Computed values

[PET-OMat-S (machine-learned potential)] In9ZrHf2 [Fmmm]: modulus of rigidity (Hill average) = 35.93 GPa, E_VRH = 91.22 GPa, largest normal-mode wavenumber at the simulation cell's Brillouin-zone center = 173.0 cm-1, ΔH_mix relative to ZrIn3 (I4/mmm) and HfIn3 (I4/mmm) = 1.857 meV/atom, Voigt-Reuss-Hill Poisson ratio ν_VRH = 0.270, longitudinal acoustic velocity (polycrystalline average) = 3.555 km/s
[MS-B86bl] Pt3Sb [P63/mmc], on the lattice of Rh3Sb: calculated bandgap = 0.00 eV
[DD-r²SCANH] SrWO4 [P2/c]: calculated bandgap = 5.97 eV
[DFT-LDA] NiMgP [I4/mmm]: electronic density of states near the Fermi level (within about 0.2 eV) = 0.258 states/eV per atom